## cubic La6Sb4O12Te3 (space group Fd-3m)
DFT (r2SCAN) results
gap slope with pressure: -50.3 meV/GPa
calculated gap slope with log volume: 4.25 eV
calculated least direct gap slope with log volume: 4.25 eV
hydrostatic bulk modulus: 84.6 GPa

## monoclinic Sr2BiRuO6 (space group P2_1/c)
DFT (r2SCAN) results
gap slope with pressure: -29.7 meV/GPa
calculated gap slope with log volume: 4.10 eV
calculated least direct gap slope with log volume: 3.97 eV
log moment slope with log volume: 0.20
hydrostatic bulk modulus: 138 GPa

## LaBi3S6 (space group P21/m)
r2SCAN+rVV10 results
gap slope with pressure: 14.5 meV/GPa
calculated gap slope with log volume: -0.67 eV
calculated least direct gap slope with log volume: -1.04 eV
hydrostatic bulk modulus: 46.2 GPa

## monoclinic Mn2As2O7 (manganese(II) pyroarsenate) (space group C2/m)
r2SCAN+U results
gap slope with pressure: -6.7 meV/GPa
calculated gap slope with log volume: 0.73 eV
calculated least direct gap slope with log volume: 0.73 eV
log moment slope with log volume: 0.08
hydrostatic bulk modulus: 109 GPa